Calculated properties

Task: estimate the HSE06 on r²SCAN+rVV10 geometries result for polar orthorhombic (Pca21) HfO₂ with Be on 3.12% of the cation sites and compensating vacancies on 1.56% of the O sites (polar-phase (001) in-plane lattice, ε∥ = 0%, this phase in its lowest-energy epitaxial orientation, single quasirandom Hf₃₁BeO₆₃ supercell) (remark: not checked against measurements).
Answer: highest occupied energy level vs. that of the ferroelectric Pca2_1 film, aligned on the anions 0.00 eV and ΔEC relative to the polar Pca21 film (aligned at the anions) 0.00 eV

Q: What does HSE06 on r²SCAN+rVV10 geometries give for polar orthorhombic (Pca21) HfO₂ with Er on 6.25% of the cation sites and compensating vacancies on 1.56% of the O sites (polar-phase (111) in-plane lattice, ε∥ = -2%, this phase in its lowest-energy epitaxial orientation, single quasirandom Hf₃₀Er₂O₆₃ supercell) (remark: not checked against measurements; 4f levels left out)?
A: The highest occupied energy level vs. that of the ferroelectric Pca2_1 film, aligned on the anions is 0.00 eV and the ΔEC relative to the polar Pca21 film (aligned at the anions) is 0.00 eV.

Q: What does HSE06 on r²SCAN+rVV10 geometries give for polar orthorhombic (Pca21) ZrO2 (clamped to the polar phase's (101) plane at -3% biaxial strain, in its own lowest orientation) (remark: not checked against measurements)?
A: The highest occupied energy level vs. that of the ferroelectric Pca2_1 film, aligned on the anions is 0.00 eV and the ΔEC relative to the polar Pca21 film (aligned at the anions) is 0.00 eV.

Task: estimate the HSE06 on r²SCAN+rVV10 geometries result for vacancy-compensated Y-doped HfO₂ (monoclinic, P21/c) with 6.25% Y on cation sites and 1.56% vacancies on O sites (polar-phase (001) in-plane lattice, ε∥ = -2%, this phase in its lowest-energy epitaxial orientation, single quasirandom Hf₃₀Y₂O₆₃ supercell) (remark: not checked against measurements).
Answer: highest occupied energy level vs. that of the ferroelectric Pca2_1 film, aligned on the anions -0.12 eV and ΔEC relative to the polar Pca21 film (aligned at the anions) 0.10 eV